Calculations on Au3Pd3Ir4 (Pmmm) (1 + 1 superlattice) with PBE yield a DOS within ~0.4 eV of E_F of 1.281 states/eV per atom.